Computed values

r2SCAN+rVV10//rev-vdW-DF2 gives cyclo[C(CHC)CCCHCH]* on Ru(101̄5) (remark: the same calculation in rev-vdW-DF2 missed its lab check) a formation energy (against CH4(g) and H2(g)) of 7.46 eV. RPBE//rev-vdW-DF2 gives CH₃CH(CH₃)NCCH₃* on Si-terminated CoSi₂(111) (remark: the same calculation in rev-vdW-DF2 missed its lab check) a formation energy (against CH4(g), NH3(g) and H2(g)) of 5.13 eV. rev-vdW-DF2 gives CH₃N adsorbed on the Si-terminated HfSi(210) surface (b < c < a) (remark: this method missed its lab check) a formation energy (against CH4(g), NH3(g) and H2(g)) of -0.26 eV. rev-vdW-DF2 predicts that CH₃CO on Ir(111) with 15.5 preadsorbed Zn atoms per nm² (1.03 nm² surface supercell) (remark: this method missed its lab check on clean surfaces) has a formation energy (against CH4(g), H2O(g) and H2(g)) of 2.80 eV and a change in adsorption energy from the clean surface (positive if weaker) of 1.51 eV.